Calculated properties

[rev-vdW-DF2] Pt2Si (I4/mmm), (101) surface, 6.6 Å film: surface energy = 1.60 J/m²
[AM05] L10 iron palladium, (110) slab, t_film = 3.8 Å: density of states within about 0.2 eV of the Fermi level = 1.097 states/eV per atom, spin polarisation near the Fermi level = -64.92 %, largest spin moment on one atom = 3.123 μB
[PBE] A-type gadolinium oxide, (0001) slab, t_film = 17.9 Å: net moment = 2.80 μB per atom
[r²SCAN] aluminum gallium oxide (Al₃GaO₆) (Cm), neutral vacancy on the Al sublattice (V(Al)) (site 1 of 3), simulation box of 30 atoms: mean outward shift of the defect site's first shell of neighbours = 0.224 Å, largest shift of a host atom = 0.384 Å
[PBEsol] tin silicide (SnSi₇) (Cmm2), neutral Cu in an interstitial position (Cuᵢ), 24-atom cell, Sn-rich growth conditions: defect formation energy = 1.03 eV
[revPBE+D3(BJ)] Ge3Si3N8 (Pm), Bi substituting for Ge (site 3 of 3), 1 in 6 (remark: doubtful: it includes the strain energy of another functional's geometry): substitution energy = 5.47 eV
[PBE] Rh (Fm-3m), (001) surface, 7.7 Å film: work function = 5.11 eV [experiment: Rh (fcc, Fm-3m): work function 4.8 eV (photoelectric)]
[PBEsol] InAlO3 (P63/mmc), neutral In vacancy, 30-atom cell: net spin moment of the cell = 3 μB, largest spin moment on one atom = 0.292 μB
[LDA] TiWO5 (Pmn21), (100) surface, 9.5 Å film (remark: doubtful: it includes the strain energy of another functional's geometry): surface energy = 1.00 J/m²
[SevenNet-l3i5 (machine-learned potential)] Mg-Li-Ni-In compound Mg₂Li₃NiIn₂ (P4̄m2): bulk modulus = 41 GPa
[r2SCAN+D3(BJ)] Hf₂SnS₂Se₄ (Cm): volume = 24.7 Å³ per atom
[rev-vdW-DF2] SnGe₄STe₄ (Cm): calculated widest gap near the Fermi level = 0.599 eV, calculated gap between filled and empty levels = 0.599 eV
[PBE] thortveitite-type cadmium pyroarsenate, (110) slab, t_film = 11.1 Å: electron affinity = 5.40 eV
[rev-vdW-DF2] nickel titanium chloride (NiTiCl₆) (R3), two-dimensional crystal, thickness 1 layer: mean distance to the nearest neighbour = 2.355 Å, height between the outermost atoms = 2.715 Å, lattice constant a = 5.991 Å
[PBE] barium strontium chloride (BaSrCl₄) (P4/mmm): calculated smallest direct gap = 5.166 eV
[PBEsol] K₂ClBr (R3̄m), (112̄0) slab, t_film = 9.0 Å: surface energy = 0.25 J/m²
[LDA] Bi₃SbTe₆, neutral Te-on-Bi antisite (Te(Bi)) (site 1 of 3) in a sheet, simulation box of 20 atoms: work function = 4.79 eV
[PBE] tetragonal WO3 (P4/ncc), (100) surface, 5.3 Å film: ionization potential = 8.21 eV
[PET-MAD-S 1.6 (machine-learned potential)] titanium tantalum niobium carbide (TiTaNbC₃) (I4mm), (110) slab, t_film = 8.9 Å: surface energy = 1.62 J/m²
[PBEsol] tin hafnium oxide (SnHfO₄) (Cmmm), (100) slab, t_film = 13.5 Å: surface energy = 1.04 J/m²
[PET-OMat-S (machine-learned potential)] ZrSnSe4 (P2/m), Ga substituting for Sn, under -3% of biaxial strain in the (100) plane ({0001} on the underlying hexagonal axes), 1 in 4 (remark: doubtful: it includes the strain energy of another functional's geometry): substitution energy = 0.11 eV
[LDA] Li3GaAl2O6 (C2/m), (100) surface, 13.0 Å film: ionization potential = 5.34 eV
[r2SCAN+rVV10] indium arsenide (InAs), film with its surfaces parallel to the (110) planes, about 9 Å thick, with antimony in place of the outermost arsenic: electron affinity = 3.79 eV
[PBE] iron selenide (FeSe), two-dimensional crystal (remark: doubtful): work function = 4.35 eV
[WC] magnesium zinc oxide (MgZn₂O₃) (P6₃mc), Mn dopant on a Zn site (Mn(Zn)) (site 2 of 2), site fraction 1/12: net spin moment of the cell = 5 μB, largest spin moment on one atom = 4.463 μB
[SevenNet-0 (machine-learned potential)] aluminum bismuth oxide (AlBiO₃) (R3̄): volume = 15.2 Å³ per atom
[PBEsol] scandium indium nitride (Sc₄InN₅) (Immm) (remark: doubtful): static permittivity = 46.4
[PBEsol] In₂AlGaAs₃Sb (Pm), neutral As-on-In antisite (As(In)) (next to 2 As and 2 Sb), simulation box of 32 atoms: mean outward shift of the defect site's first shell of neighbours = -0.018 Å, largest shift of a host atom = 0.122 Å
[PBE] W₂GeSi₃ (Cmmm), neutral H in an interstitial position (Hᵢ), vs. pure elements, 24 atoms/cell (remark: doubtful: it includes the strain energy of another functional's geometry): defect formation energy = 1.47 eV
[PBEsol] manganese sulfide (MnS) (Fm3̄m), (001) slab, t_film = 9.9 Å (remark: not the ground state): mean distance to the nearest neighbour = 2.442 Å, distance between the film's outermost nuclei = 7.647 Å, shortest distance between two atoms = 2.428 Å
[HSEsol] GeAsSe, neutral Se vacancy in a sheet, 24-atom cell (remark: doubtful): electron affinity = 4.28 eV
[r2SCAN0] Be2SeS (P-4m2): calculated band gap = 4.38 eV